Simulation summary

When BaPt2 (space group P6/mmm) is calculated with r2SCAN, the number of electrons in occupied 5p states per Ba atom is 6.0, the centroid of the occupied Ba 5p PDOS (E_F = 0) is -12.63 eV, the number of electrons in occupied 5d states per Pt atom is 9.2 and the centroid of the occupied Pt 5d PDOS (E_F = 0) is -2.39 eV.

When La2WTe6O18 (space group No. 158) is calculated with r²SCAN+rVV10, the number of electrons in occupied 5d states per La atom is 1.1, the La 5d-band center vs. VBM (occupied states) is -3.35 eV, the number of electrons in occupied 4f states per La atom is 0.2, the La 4f-band center vs. VBM (occupied states) is -2.35 eV, the number of electrons in occupied 5d states per W atom is 3.1 and the W 5d-band center vs. VBM (occupied states) is -4.23 eV.

We ran r2SCAN on HfSnSi2O7 (space group No. 5) and found that its number of electrons in occupied 5d states per Hf atom is 1.7, its Hf 5d-band center vs. VBM (occupied states) is -5.04 eV, its number of electrons in occupied 5s states per Sn atom is 1.8, its Sn 5s-band center vs. VBM (occupied states) is -3.43 eV, its number of electrons in occupied 5p states per Sn atom is 0.9 and its Sn 5p-band center vs. VBM (occupied states) is -4.49 eV.

We ran r2SCAN on SrCaZn2 (space group No. 225) and found that its number of electrons in occupied 3d states per Zn atom is 10 and its centroid of the occupied Zn 3d PDOS (E_F = 0) is -7.17 eV.